DFT results

compound & symmetry & method & result \\
\hline
Ti4P3S & P-3m1 & r²SCAN & cell volume per atom 15.3 A^3/atom \\
Zr2MoTc3 & Cmcm & r²SCAN & crystallographic density Dx 9.14 g/cm^3; energy of cohesion 6.27 eV/atom; D(EF) 0.894 per eV per atom \\
Zn3Mn5O8 & R-3m & r²SCAN+U & formation energy -1.82 eV/atom \\
In6Se3S4 & R3 & r²SCAN & shear modulus of elasticity 26 GPa; Young's modulus of elasticity 67 GPa \\